Simulation summary

Formula, Space group, System, Method, Remark, Result
tetragonal CsPbFBr2, P4/mmm, -, rev-vdW-DF2, -, directional harmonic mean hole mass ⟨1/m_h*⟩⁻¹ 0.223 m₀
K3Cu3As2, R-3m, +3% biaxial strain in the (0001) plane, PBE, -, "directional harmonic mean hole mass ⟨1/m_h*⟩⁻¹ 0.844 m₀; energy difference ΔE with respect to the unstrained lattice 4.595 meV/atom; average in-plane normal stress (+ tensile, − compressive) 0.960 GPa"
CdZn2Ga2O6, R3m, -, r²SCAN, -, directional harmonic mean hole mass ⟨1/m_h*⟩⁻¹ 0.995 m₀
tetragonal BaSrTi2O6, P4/mmm, (100)-plane biaxial strain: +2.4%, revPBE, doubtful, directional harmonic mean hole mass ⟨1/m_h*⟩⁻¹ 1.250 m₀